Calculations on V9Cu [Cmmm] with r²SCAN yield an occupation n_3d per V atom of 4.0, an occupied V 3d band center relative to the Fermi level of -1.38 eV, an occupation n_3d per Cu atom of 9.7 and an occupied Cu 3d band center relative to the Fermi level of -3.42 eV.
Calculations on rhombohedral BaGeI6O18 [R3, No. 146] with r²SCAN yield an occupation n_5p per Ba atom of 6.0, an occupied Ba 5p band centre relative to the VBM of -10.43 eV, an occupation n_4s per Ge atom of 0.6, an occupied Ge 4s band centre relative to the VBM of -8.47 eV, an occupation n_4p per Ge atom of 1.0 and an occupied Ge 4p band centre relative to the VBM of -5.43 eV.
Calculations on tetragonal Pt3NbLa2Ge4 [P-4m2, No. 115] with r²SCAN yield an occupation n_5d per La atom of 2.1, an occupied La 5d band center relative to the Fermi level of -2.86 eV, an occupation n_4f per La atom of 0.2, an occupied La 4f band center relative to the Fermi level of -1.97 eV, an occupation n_4d per Nb atom of 4.3 and an occupied Nb 4d band center relative to the Fermi level of -2.16 eV.
With r²SCAN, we obtain for orthorhombic Sn3Al2Sr3 [Cmcm, No. 63] an occupation n_3p per Al atom of 2.3, an occupied Al 3p band center relative to the Fermi level of -3.38 eV, an occupation n_5s per Sn atom of 1.5, an occupied Sn 5s band center relative to the Fermi level of -7.36 eV, an occupation n_5p per Sn atom of 3.5 and an occupied Sn 5p band center relative to the Fermi level of -2.29 eV.
With r²SCAN, we obtain for tetragonal NbTi2Te [P4/mmm, No. 123] an occupation n_5p per Te atom of 4.3 and an occupied Te 5p band center relative to the Fermi level of -4.99 eV.
With r²SCAN+rVV10, we obtain for Rb4K2SbAs [P-6m2] an occupation n_5p per Sb atom of 4.8, an occupied Sb 5p band centre relative to the VBM of -0.43 eV, an occupation n_4s per As atom of 1.8, an occupied As 4s band centre relative to the VBM of -8.41 eV, an occupation n_4p per As atom of 4.7 and an occupied As 4p band centre relative to the VBM of -0.30 eV.
Calculations on triclinic C6H11ClNO2Rh [P-1, No. 2] with r²SCAN+rVV10 yield an occupation n_2p per N atom of 3.8, an occupied N 2p band centre relative to the VBM of -5.54 eV, an occupation n_1s per H atom of 0.7, an occupied H 1s band centre relative to the VBM of -5.09 eV, an occupation n_4d per Rh atom of 7.9 and an occupied Rh 4d band centre relative to the VBM of -2.00 eV.
With r²SCAN+rVV10, we obtain for CdSn2F6 [P-1] an occupation n_2p per F atom of 5.7 and an occupied F 2p band centre relative to the VBM of -4.15 eV.
Calculations on monoclinic HfPu2Rb3S6 [C2/m, No. 12] with r²SCAN+rVV10 yield an occupation n_4p per Rb atom of 6.0, an occupied Rb 4p band center relative to the Fermi level of -12.73 eV, an occupation n_6d per Pu atom of 1.9, an occupation n_5f per Pu atom of 5.5, an occupied Pu 5f band center relative to the Fermi level of -0.96 eV and an occupation n_5d per Hf atom of 2.6.
Calculations on monoclinic NpHgSr2O6 [C2/m, No. 12] with r²SCAN yield an occupation n_2p per O atom of 4.9 and an occupied O 2p band centre relative to the VBM of -2.59 eV.
With r²SCAN, we obtain for hexagonal PtRhLa [P-6m2, No. 187] an occupation n_5d per Pt atom of 8.9 and an occupied Pt 5d band center relative to the Fermi level of -3.15 eV.
Calculations on LuV2O6 [P-1] with r²SCAN+U yield an occupation n_5d per Lu atom of 1.1, an occupied Lu 5d band centre relative to the VBM of -4.40 eV, an occupation n_4f per Lu atom of 14, an occupied Lu 4f band centre relative to the VBM of -3.15 eV, an occupation n_3d per V atom of 2.9 and an occupied V 3d band centre relative to the VBM of -4.47 eV.
With r²SCAN, we obtain for tetragonal GaRh3Ca2Si4 [P-4m2, No. 115] an occupation n_4d per Rh atom of 8.5, an occupied Rh 4d band center relative to the Fermi level of -3.06 eV, an occupation n_4s per Ga atom of 1.0, an occupied Ga 4s band center relative to the Fermi level of -7.72 eV, an occupation n_4p per Ga atom of 2.4 and an occupied Ga 4p band center relative to the Fermi level of -4.38 eV.
With r²SCAN, we obtain for orthorhombic PtNi6Co5 [Cmmm, No. 65] an occupation n_3d per Co atom of 7.7, an occupied Co 3d band center relative to the Fermi level of -2.98 eV, an occupation n_3d per Ni atom of 8.8, an occupied Ni 3d band center relative to the Fermi level of -2.38 eV, an occupation n_5d per Pt atom of 9.1 and an occupied Pt 5d band center relative to the Fermi level of -4.23 eV.
With r²SCAN+rVV10, we obtain for triclinic C6H9ClN2 [P-1, No. 2] an occupation n_2p per C atom of 2.9, an occupied C 2p band centre relative to the VBM of -4.85 eV, an occupation n_1s per H atom of 0.7, an occupied H 1s band centre relative to the VBM of -5.36 eV, an occupation n_2p per N atom of 3.2 and an occupied N 2p band centre relative to the VBM of -4.27 eV.
Calculations on orthorhombic ordered LaIn1.5Al0.5 [Fmmm, No. 69] with r²SCAN yield an occupation n_5d per La atom of 2.2, an occupied La 5d band center relative to the Fermi level of -1.78 eV, an occupation n_4f per La atom of 0.1, an occupied La 4f band center relative to the Fermi level of -1.38 eV, an occupation n_5s per In atom of 1.0 and an occupied In 5s band center relative to the Fermi level of -6.11 eV.
Calculations on tetragonal Au8Ag2Ge [P4/mmm, No. 123] with r²SCAN yield an occupation n_4p per Ge atom of 3.0 and an occupied Ge 4p band center relative to the Fermi level of -4.38 eV.
Calculations on hexagonal Bi2Si3O9 [P63/m, No. 176] with r²SCAN yield an occupation n_2p per O atom of 5.1 and an occupied O 2p band centre relative to the VBM of -2.98 eV.
Calculations on tetragonal YSi2 with r²SCAN yield an occupation n_4d per Y atom of 2.3, an occupied Y 4d band center relative to the Fermi level of -3.07 eV, an occupation n_3p per Si atom of 2.9 and an occupied Si 3p band center relative to the Fermi level of -4.45 eV.
Calculations on triclinic C4H16N2O10 [P-1, No. 2] with r²SCAN+rVV10 yield an occupation n_2p per N atom of 3.8 and an occupied N 2p band centre relative to the VBM of -7.41 eV.
With r²SCAN, we obtain for tetragonal Sn2PdIrSc2Li2 [P-4m2, No. 115] an occupation n_5s per Sn atom of 1.4, an occupied Sn 5s band center relative to the Fermi level of -7.97 eV, an occupation n_5p per Sn atom of 3.4 and an occupied Sn 5p band center relative to the Fermi level of -2.82 eV.
With r²SCAN, we obtain for rhombohedral Sn2Cu2Mg2Sr [R-3m, No. 166] an occupation n_3d per Cu atom of 9.8, an occupied Cu 3d band center relative to the Fermi level of -3.19 eV, an occupation n_5s per Sn atom of 1.6, an occupied Sn 5s band center relative to the Fermi level of -7.78 eV, an occupation n_5p per Sn atom of 4.1 and an occupied Sn 5p band center relative to the Fermi level of -2.59 eV.
Calculations on Ca2AuZn3Al4 [P-4m2] with r²SCAN yield an occupation n_5d per Au atom of 9.6, an occupied Au 5d band center relative to the Fermi level of -5.43 eV, an occupation n_3d per Zn atom of 9.9, an occupied Zn 3d band center relative to the Fermi level of -7.63 eV, an occupation n_3p per Al atom of 3.0 and an occupied Al 3p band center relative to the Fermi level of -2.77 eV.
With r²SCAN, we obtain for Ra2Eu(BO3)2 [C2/m] an occupation n_2p per O atom of 5.0 and an occupied O 2p band center relative to the Fermi level of -6.27 eV.
With r²SCAN, we obtain for tetragonal GaRu2Sc3 [P4/mmm, No. 123] an occupation n_3d per Sc atom of 1.8, an occupied Sc 3d band center relative to the Fermi level of -1.89 eV, an occupation n_4d per Ru atom of 7.5, an occupied Ru 4d band center relative to the Fermi level of -1.91 eV, an occupation n_4s per Ga atom of 1.2 and an occupied Ga 4s band center relative to the Fermi level of -6.39 eV.
Calculations on monoclinic ZnAu6Ag5 [C2/m, No. 12] with r²SCAN yield an occupation n_4d per Ag atom of 9.9, an occupied Ag 4d band center relative to the Fermi level of -4.80 eV, an occupation n_5d per Au atom of 9.8, an occupied Au 5d band center relative to the Fermi level of -4.45 eV, an occupation n_3d per Zn atom of 10 and an occupied Zn 3d band center relative to the Fermi level of -7.75 eV.
Calculations on orthorhombic ThEu2H8 [Immm, No. 71] with r²SCAN yield an occupation n_5f per Th atom of 0.6, an occupied Th 5f band centre relative to the VBM of -3.36 eV, an occupation n_1s per H atom of 1.1 and an occupied H 1s band centre relative to the VBM of -4.42 eV.
Calculations on monoclinic LaSiF7 [P21/m, No. 11] with r²SCAN yield an occupation n_5d per La atom of 0.8, an occupied La 5d band centre relative to the VBM of -2.55 eV, an occupation n_4f per La atom of 0.2, an occupied La 4f band centre relative to the VBM of -1.67 eV, an occupation n_3p per Si atom of 0.6 and an occupied Si 3p band centre relative to the VBM of -4.30 eV.
Calculations on cubic Al2PtTi3N [Fd-3m, No. 227] with r²SCAN yield an occupation n_2p per N atom of 4.1 and an occupied N 2p band center relative to the Fermi level of -4.98 eV.
With r²SCAN+rVV10, we obtain for monoclinic BePbKBr5 [C2/c, No. 15] an occupation n_3p per K atom of 6.0, an occupied K 3p band centre relative to the VBM of -12.60 eV, an occupation n_6s per Pb atom of 2.0, an occupied Pb 6s band centre relative to the VBM of -6.54 eV, an occupation n_6p per Pb atom of 1.4 and an occupation n_4p per Br atom of 5.4.
With r²SCAN, we obtain for monoclinic SnNi3Se2S2 [C2, No. 5] an occupation n_3d per Ni atom of 8.7, an occupied Ni 3d band center relative to the Fermi level of -2.22 eV, an occupation n_5s per Sn atom of 1.4, an occupied Sn 5s band center relative to the Fermi level of -8.21 eV, an occupation n_5p per Sn atom of 2.0 and an occupation n_4p per Se atom of 4.6.
Calculations on CsLuFeO3 [Cmcm] with r²SCAN+U yield an occupation n_3d per Fe atom of 6.2, an occupied Fe 3d band centre relative to the VBM of -4.18 eV, an occupation n_2p per O atom of 5.1 and an occupied O 2p band centre relative to the VBM of -3.57 eV.